First-principles data

Calculations on Ni diffusion via vacancies in V$_{2}$AlC in P6$_{3}$/mmc (substituting for Al, as a complex with a vacant Al site) with RPBE on r²SCAN geometries (remark: the same calculation in r2SCAN missed its lab check; diffusion in real samples may be far faster) yield a diffusion activation energy at the equilibrium vacancy concentration, bulk Al reference of 3.56 eV.
With DFT-r2SCAN, we obtain for an O atom (bonded to 3 In and 1 Zn; 3.02 Å from the defect) at an O vacancy (charge +2; the missing O was bonded to 3 In; nearest metals In at 2.3 Å, In at 2.5 Å, In at 3.2 Å, In at 3.6 Å and In at 3.7 Å) in amorphous InZnO_x (In/Zn = 5/1) (remark: such values missed their lab check; a learned potential made the glass; includes a lasting rearrangement of the glass; the sign means little, as η is near 1) a ¹⁷O quadrupole coupling C_Q (eQV_zz/h) of 3.05 MHz and an asymmetry η$_{Q}$ of the quadrupole coupling tensor of 0.93.
With DFT-HSE06, we obtain for a Mn$_{Hf}$ center in ordered Hf$_{0.5}$Zr$_{0.5}$O$_{2}$ in Pc (polar orthorhombic phase, Hf and Zr in alternate (001) planes, charge 0, spin 3/2, about C1 symmetry, nucleus: Hf with 7 O at 2.02 to 2.37 Å, 3.43 Å from the atom with the most spin) (remark: hardly checked against measurements for such a metal; the isotropic part lacks core polarization) a ¹⁷⁷Hf HFC principal value A$_{ii}$ (lowest in magnitude) of 1.71 MHz, a principal component of A(¹⁷⁷Hf) with the second-largest magnitude of 1.89 MHz and a ¹⁷⁷Hf principal hyperfine coupling constant (largest in magnitude) of 2.49 MHz.
Calculations on Sn on Hf's site next to Sn on Hf's site in monoclinic HfO2 in P21/c (in its lowest form at each charge) with DD-r²SCAN (remark: its two charges lie on unlike sites or axes; not checked against measurements) yield a (2-/0) level relative to the valence band maximum of 5.13 eV, a pressure derivative of the (0/-2) level position above the valence-band maximum of 58 meV/GPa and a pressure derivative of the (0/-2) level depth below the conduction-band minimum of -50 meV/GPa.
Calculations on oxygen interstitial close to the amorphous SiO$_{2}$/amorphous InGaZnO$_{4}$ interface (1.8 Å into the amorphous InGaZnO4 from interface 1, bonded to 1 In + 1 Si + 1 Zn at charge +2, bonded to 1 In + 1 Si + 1 Zn at charge -2) with DFT-HSE06 (remark: one site in one model; shallow levels aren't counted; includes a wider rearrangement of the stack; the defect moves or rebonds away from this site; its depth differs with its charge) yield a preferred charge state for a Fermi level at the valence band top of amorphous InGaZnO$_{4}$ of 2 e and an equilibrium charge state at E$_{F}$ = E$_{C}$ in a-InGaZnO$_{4}$ of -2 e.
Calculations on the gas-phase dissociative electron attachment e⁻ + NbCl5(PMe3) → NbCl4(PMe3) + Cl⁻ with r²SCAN-D4//ωB97X-D3(BJ) (remark: not checked against measurements) yield a thermochemical onset at 0 K of -0.40 eV.
With RPBE on r²SCAN geometries, we obtain for Cd diffusion via vacancies in WC in P$\bar{6}$m2 (substituting for C, as a complex with a vacant C site) (remark: not checked against measurements; an upper bound; activation energies built on it missed their lab check) an activation energy for migration within the (001) plane of 3.00 eV, an upper bound on the 3D migration barrier of 4.62 eV and an E$_{saddle}$,max (solute hops) − E$_{min}$ (solute–vacancy pair) of 1.63 eV.
With LC-ωPBE-D3(BJ)/SMD//B3LYP-D4 with no outer waters and a literature proton hydration energy, we obtain for the conversion of aqueous [Au(C$_{2}$H$_{5}$NO$_{2}$)(OH)(H$_{2}$O)$_{2}$]²⁺ to [Au(C$_{2}$H$_{4}$NO$_{2}$)(OH)(H$_{2}$O)]⁺ and H⁺ accompanied by loss of one H$_{2}$O (ligand, in any protonation state: glycinate) (remark: the same calculation in ωB97M-V/SMD missed its lab check; the method's mean absolute error on like measurements is 4.1 log units) an acid dissociation constant (pKa) at 25 °C of -10.3.
With HSE06 on r²SCAN geometries, we obtain for anatase TiO$_{2}$ (I41/amd) with Zr at 6.25% of the Ti positions and a dopant density of 1.8 × 10²¹ /cm³ (periodic dopants in charge state q = 0, undoped lattice parameters from r2SCAN, w/o SOC) (remark: not checked against measurements) a conduction-band velocity normalised to the undoped value, after correction for supercell folding, at the energy to which one electron per dopant would fill the band of 1.02, a Bloch spectral weight of the unfolded CB where E$_{F}$ would lie if each dopant donated one electron of 94 %, a Zr contribution to the conduction band at the energy reached by filling it with one electron per dopant of 0.7 % and a replaced-atom character of the undoped conduction band at the energy corresponding to a filling of one electron per dopant of 6.0 %.
With r²SCAN molecular dynamics, we obtain for one impact of a neutral 5 eV H atom on amorphous SiO$_{2}$ with Si-CH$_{3}$ at a density of 4.1 nm⁻² (normal incidence, aimed 0.1 Å from the highest Si atom, on a line passing 1.28 Å from H 1.7 Å above the top and 1.40 Å from C 0.8 Å above the top, slab at 0 K, depth measured below the host's highest atom, negative above it) (remark: one trajectory, not a mean; a learned potential made the glass) a substrate kinetic energy E$_{k}$ at 13.6 fs of 0.20 eV, a substrate kinetic energy E$_{k}$ at 14.1 fs of 0.25 eV, a substrate kinetic energy E$_{k}$ at 16.9 fs of 0.38 eV, a substrate kinetic energy E$_{k}$ at 19.2 fs of 0.31 eV, a substrate kinetic energy E$_{k}$ at 21.4 fs of 0.25 eV and a substrate kinetic energy E$_{k}$ at 62.2 fs of 0.27 eV.
Calculations on an O atom (bonded to 3 In and 1 Zn; to 2 In and 2 Zn without the defect; 2.79 Å from the defect) at an O vacancy with one H 3.6 Å away (charge -1; as H on metal; the missing O was bonded to 1 In, 2 Ga and 1 Zn; the metals nearest to the vacant site are Ga at 1.3 Å, In at 1.7 Å, Zn at 2.7 Å, Ga at 3.1 Å and Zn at 3.3 Å) in a-In–Ga–Zn–O with cation ratio In:Ga:Zn = 2:1:3 with DFT-r2SCAN (remark: not checked against measurements; a learned potential made the glass; metals trap two of the electrons, and in HSE06 such forms are almost never as stable as charge +1; without the cell's charged background, about 0.2 eV higher per unit of positive charge; with the core hole its sign may differ) yield an initial-state ΔBE(O 1s) vs. the O mean in the defect-free film of -0.25 eV and a ΔE$_{B}$(O 1s, initial state) with respect to the same site in the defect-free cell of 0.11 eV.
Calculations on the reaction Ni(CH3N(CH3)CH2C(CH3)O)(dmap)* → Ni(dmap)* + CH3N(CH3)CH2C(CH3)O* on Ni(111) (dmap: 1-dimethylamino-2-propoxide) with RPBE//rev-vdW-DF2 (remark: this method puts whole depositions too far uphill) yield a reaction energy for separately adsorbed reactants and products of -0.26 eV.
Calculations on a surface Rh atom (bonded to H and 9 Rh; level with the adsorbate-free surface's top heavy atom; one of 2 alike) beside reacted SiH2 (split into SiH (on Rh) and H (on Rh)) on uncovered (111) face of rhodium (θ = 1.01 nm⁻²) with r²SCAN+rVV10 (remark: other products may be lower) yield a bond length d(Rh-H) of 1.88 Å, a shortest Rh–Rh bond of 2.64 Å and a Rh-Rh bond length (max) of 2.74 Å.
With r²SCAN-D4/SMD//B3LYP-D4, we obtain for the aqueous cleavage of the Ge-Si bond of Ge(OH)3-SiH3 (a cluster model of SiGe) by OH⁻ with N(CH3)4⁺ (3 further explicit waters, etchant at 1 mol/L, its parts already together, associative path) (remark: this method missed its lab check) a Gibbs energy change ΔG for forming the prereaction complex from the separated reactants at 25 °C of -12.3 kJ mol⁻¹, a first transition-state free energy referenced to the reactants at infinite separation (germanium–oxygen bond formation, 25 °C) of 18.6 kJ mol⁻¹, a Gibbs free energy of the first intermediate (adduct) relative to the separated reactants at 25 °C of 0.2 kJ mol⁻¹, a ΔG of TS2 vs. separated reactants (Ge–Si cleavage, 25 °C) of 74.5 kJ mol⁻¹, a ΔG of the second intermediate vs. separated reactants (bond broken, new group bound to the center, 25 °C) of 66.7 kJ mol⁻¹ and a G(TS3, H transfer) − G(isolated reactants) at 25 °C of 62.1 kJ mol⁻¹.
With LAK on r²SCAN geometries, we obtain for an In atom (neighbours O at 2.15, 2.20, 2.20, 2.25, 2.25 and 2.26 Å; nearest metal Zn at 2.99 Å; 5.7 Å from the defect) at an O vacancy holding one H (charge 0; as H on metal; the missing O was bonded to 2 In and 1 Zn; nearest metals Zn at 1.9 Å, In at 2.1 Å, In at 2.9 Å, In at 3.2 Å and In at 3.4 Å) in amorphous InZnO_x (In/Zn = 1/1) (remark: a learned potential made the glass; it may ionize in a larger cell; this form is never the stable one in HSE06) a s-projected atomic spin population (PAW sphere) of 0.002 electrons, an α minus β p-electron population in the atom's PAW sphere of 0.000 electrons and a net spin of d character in the atom's projector augmented-wave sphere of 0.000 electrons.
With DD-PBE0, we obtain for interstitial H in a non-crystalline In-Ga-Zn mixed oxide (In:Ga:Zn = 2:1:1 by moles of metal) (remark: a learned potential made the glass; the activation energy is too high, to judge by measurements) a σ(E$_{m}$) for long-range migration from the deepest site, over samples, q = +1 of 0.18 eV.
With PBEsol with a finer k-mesh on r²SCAN+rVV10 geometries, we obtain for a shorted capacitor of polar (Pca21) Hf0.5Zr0.5O2 (001) on Ti-ended TiN(111) and under Pd(111) (8 cation planes thick, ordered alloy, rock-salt TiN and fcc Pd strained to fit the film, abrupt single-domain model, polarization counted from cubic fluorite, polarized toward the top interface) (remark: the same calculation in HSE06 missed its lab check; the top electrode is strained by up to 5.4%) an electron Schottky barrier height with polarization pointing away from the interface of 1.02 eV, an n-type Schottky barrier with polarisation pointing towards the interface of 3.06 eV, an E$_{F}$ − E$_{V}$ at the interface that the polarisation points away from of 3.10 eV and a hole SBH at the interface on the head side of the polarization vector of 1.06 eV.
Calculations on Ga$_{As}$–Si$_{As}$ in zinc-blende GaAs (most stable geometry for each charge state) with DFT-r2SCAN (remark: the spin is unsure) yield a relaxation volume of the defect with charge 0 of 3.4 Å^3, a min. slope of formation energy vs. (001) biaxial tensile strain across orientational variants of the defect, charge 0 of -63 meV/%, a largest (most positive or least negative) strain derivative of the formation energy among defect orientations, (001) biaxial tension, q = 0 of 52 meV/%, a rate of change of the formation energy with uniaxial-stress tensile strain along [110], q = 0, lowest value over orientations of -65 meV/% and a dE_f/dε for uniaxial stress ∥ [110] (ε > 0 in tension, q = 0, max. over orientations) of 65 meV/%.
With binary-encounter-Bethe (BEB) theory on G0W0 levels//ωB97X-D3(BJ), we obtain for gaseous SnCp(OH) (name: (cyclopentadienyl)(hydroxo)tin) (remark: not checked against measurements) a peak position of the electron-impact ionization cross section of 69 eV.
With r²SCAN on r²SCAN+rVV10 geometries, we obtain for a Cl atom (bonded to Ta) of intact adsorbed TaCl5 on bare AlN(10$\bar{1}$0) surface (θ = 1.08 nm⁻²) (remark: partly dissociated, with a bond stretched by over 18%; at best metastable, as a reacted form is lower) a ground-state Bader charge of Cl of -0.53 e, a Cl Bader charge (core-hole state, incl. hole charge) of 0.10 e and a screening electrons gained by the adsorbate with the core hole (Bader count, which overstates charge transfer) of 0.37.
With r²SCAN + harmonic transition-state theory, we obtain for an extra O atom in amorphous TaB2 (mean over cells, no tunneling) (remark: not checked against measurements; a saddle's energy may be too low, if the glass itself settled; a most stable site has a host atom moved to another place, and a lower one may have been missed; one hop may have a higher saddle; an unconverged hop may be higher; for H in metallic glasses such barriers are mostly above the measured ones; a learned potential made the glass; may be off by several orders of magnitude) a log10 diffusivity (m²/s, 25 °C) of -59.1, a log10 diffusivity (m²/s, 100 °C) of -48.6 and a log10 diffusivity (m²/s, 400 °C) of -30.0.
With ωB97M-V//r²SCAN+rVV10 with a CCSD(T) cluster correction, we obtain for the reaction O-H* + ZnEt2 → O-ZnEt* + C2H6 (first ligand exchange) on β-Si$_{3}$N$_{4}$ (0001) surface with OH and NH densities of 6.0 and 6.0 nm⁻², respectively (lateral cell area of 1.50 nm²) (remark: not checked against measurements) an adsorption energy of the reactant before it reacts (negative values mean binding) of -0.68 eV, a reaction energy after desorption of the gaseous product, relative to the separated reactants of -1.34 eV, an E$_{rxn}$ with the gaseous product still adsorbed, relative to the separated reactants of -1.66 eV and a desorption energy of the volatile product of 0.32 eV.
With r²SCAN+rVV10//rev-vdW-DF2, we obtain for CH$_{3}$CHI on (111)-oriented iridium with a preadsorbed MeCp density of 1.9 × 10¹⁴ cm⁻² (lateral cell area: 1.61 nm²) (remark: the same calculation in rev-vdW-DF2 missed its lab check on clean surfaces) a formation energy w.r.t. CH$_{4}$(g) + HI(g) + H$_{2}$(g) of 0.45 eV.
Calculations on the etch step F(g) → F (on the site's own Si), with none of the surface's bonds parted (the first reaction of F• near the Si-Si back bond of (*Si)3SiCl) on Si(111) with one Cl on each top Si atom (A = 1.15 nm² per surface cell) with r²SCAN+rVV10 (remark: its electronic state is in doubt) yield a zero-point correction to ΔE$_{r}$, infinitely separated reactants to product of 0.05 eV.